Simulation summary

Ag1 Al6 (11-20) in No. 166, 7.2 Å film; r²SCAN+D3(BJ)-ATM (remark: doubtful: it includes the strain energy of another functional's geometry); surface energy σ: 1.19 J/m²